[PET-MAD-S 1.6 (machine-learned potential)] AlB2-type VB2 [P6/mmm]: elastic stiffness coefficient c44 = 215.6 GPa, ν_VRH = 0.128, aggregate compressional wave velocity VP = 10.39 km/s, transverse wave speed cT in a polycrystalline solid = 6.785 km/s, Debye characteristic temperature from elastic data = 1120 K; vs measured: Debye temperature 880 K
[DFT (PBEsol)] half-Heusler TiNiSi: elastic stiffness coefficient c44 = 109.3 GPa, ν_VRH = 0.254, aggregate compressional wave velocity VP = 7.565 km/s, transverse wave speed cT in a polycrystalline solid = 4.342 km/s, Debye characteristic temperature from elastic data = 596.0 K